{"formula": "180° (010) wall between ferroelectric domains of Pca21 orthorhombic HfO2", "case": "with the tetragonal pattern reversed and the polar layers in register, which is locally Pbca, strained across the polar axis by -3% along a and 0% along b", "xc": "LDA on r2SCAN+rVV10 geometries", "remark": "not checked against measurements", "areal energy density of the domain wall [mJ/m²]": -53.8, "wall-migration barrier for the entire wall advancing one step, each O staying in its own cation tetrahedron [mJ/m²]": 433.5}
{"formula": "atomic Ru adsorbed on the Al/Ru-terminated (112) facet of Ru2Al3 (structure type Os2Al3)", "case": "lowest-energy termination, no surface reconstruction", "xc": "r2SCAN", "remark": "not checked against measurements; uses lower magnetic states in which it wasn't relaxed; this ideal face wouldn't be stable in equilibrium", "Vineyard pre-exponential factor of the jump rate along [-110] [THz]": 5.7, "TS imaginary frequency, magnitude, [-110] direction [THz]": 1.9}
{"formula": "molybdenum (110) surface with half a monolayer of oxygen adsorbed in three-fold hollows in a (2×1) pattern", "case": "reaction Ti(NMe2)4 → Ti(NMe2)3* + NMe2* (dissociative adsorption), surface supercell of 1.12 nm²", "xc": "rev-vdW-DF2//r2SCAN+rVV10", "remark": "not checked against measurements", "pre-reaction adsorption energy, negative when bound [eV]": -1.71, "overall reaction energy, from the separated reactants to the product [eV]": -2.11, "reaction energy at the most stable site found, from separated reactants to product [eV]": -2.97}
{"formula": "hydroxylated α-cristobalite SiO2(101) (single silanols, 4.9 OH/nm²)", "case": "C atom (bonded to 3 H and Al; C-Al 1.96 Å) of intact adsorbed AlMe3, θ = 0.61 nm⁻²", "xc": "PBEsol ΔSCF on r2SCAN+rVV10 geometries", "remark": "its lab check passed, but had no case like this", "C 1s XPS binding energy referred to the vacuum level of the surface before adsorption and calibrated to a single measured peak [eV]": 288.49}
{"formula": "Cu single atom on pristine InSe monolayer, free-standing", "xc": "HSE06+rVV10 on r2SCAN+rVV10 geometries", "remark": "not checked against measurements; may not be converged", "trans-sheet penetration energy barrier measured from the deepest adsorption or binding site [eV]": 0.62}
{"formula": "180° domain wall lying on (10-10) in R3c LiNbO3", "case": "180° X wall, ε_xx = ε_yy = -3%, z ∥ polar axis", "xc": "r2SCAN+rVV10", "remark": "not checked against measurements", "polarization change across the domain wall [μC/cm2]": 179.8, "wall-normal expansion [pm]": 1, "largest Bloch-like polar displacement in the wall [Å]": 0.000}
{"formula": "beta-silicon nitride", "sg": "P6_3/m, no. 176", "case": "pair made of substitutional hafnium on the silicon site and a nitrogen vacancy, charge +1, on the N site with 3 Si at 1.73 Å, atom: N with 2 Si at 1.70 to 1.71 Å and 1 Hf at 1.98 Å, 2.0 Å from the defect", "xc": "r2SCAN", "remark": "the vacancy's electrons may be shared out unevenly", "ground-state Bader charge of N [e]": -2.08, "defect-induced change in the Bader charge on nitrogen [e]": 0.23}
{"formula": "polar orthorhombic HfO2 (space group 29) with a cation-site Sn fraction of 6.25%", "case": "single-domain (111) epitaxial film at 0% in-plane biaxial strain, single Hf30Sn2O64 SQS, 1 ∥ long axis, 3 ∥ polarization defined relative to the fluorite phase", "xc": "PBEsol", "remark": "not checked against measurements", "33 component of the piezoelectric stress tensor e [C/m²]": -1.56, "31 component of the piezoelectric stress tensor e [C/m²]": -1.95, "32 component of the piezoelectric stress tensor e [C/m²]": -1.52, "15 component of the piezoelectric stress tensor e [C/m²]": -0.30, "24 component of the piezoelectric stress tensor e [C/m²]": 0.59}
{"formula": "polar orthorhombic (space group No. 29) ZrO2 with Ce on 12.5% of cation sites, the dopants arranged to fill adjacent cation planes normal to c in turn", "case": "zero stress, Zr28Ce4O64 supercell, single domain, axis 1 ∥ long axis, axis 3 ∥ P (fluorite reference)", "xc": "r2SCAN+rVV10", "remark": "not checked against measurements", "elastic modulus C11 [GPa]": 347, "elastic modulus C22 [GPa]": 379, "elastic modulus C33 [GPa]": 369, "elastic modulus C23 [GPa]": 131, "elastic modulus C13 [GPa]": 112, "elastic modulus C12 [GPa]": 144}
{"formula": "wurtzite aluminum nitride", "sg": "P6_3mc, no. 186", "case": "substitutional arsenic on the aluminum site, Δμ_i = 0 for all elements, relative to the elemental phases", "xc": "r2SCAN with HSE06 band edges", "remark": "not checked against measurements", "energy of defect formation with the Fermi level at the gap centre [eV]": 5.76, "favoured charge state with the Fermi energy at the middle of the band gap [e]": 2}
{"formula": "the aqueous cleavage of the Si-N bond of Si(NH2)(OH)2-NHSiH3 (a cluster model of silicon nitride) by HF2⁻", "case": "3 further explicit waters, etchant at 1 mol/L, associative path", "xc": "LC-ωPBE-D3(BJ)/SMD//B3LYP-D4", "remark": "this method missed its lab check; in ωB97M-V/SMD it lies below a neighboring minimum, so is no barrier from that side", "Gibbs free energy of the second transition state (H transfer) relative to the separated reactants at 25 °C [kJ mol⁻¹]": 26.0, "ΔG(TS3, H transfer) vs. separated reactants at 25 °C [kJ mol⁻¹]": 24.8}
{"formula": "monoclinic zirconium dioxide", "sg": "P2_1/c, no. 14", "case": "carbon interstitial defect, charge +1, spin 1/2, about C1 symmetry, nucleus: O with 3 Zr at 2.02 to 2.13 Å, 2.56 Å from the atom with the most spin", "xc": "DD-PBE0 on HSE06 geometries", "remark": "this charge is never the stable one", "¹⁷O isotropic hyperfine coupling constant [MHz]": -7.24, "¹⁷O anisotropic HFCC A_aniso (A∥ = A_iso + 2A_aniso) [MHz]": -2.29, "net unpaired spin inside the atomic Voronoi polyhedron [electrons]": 0.014}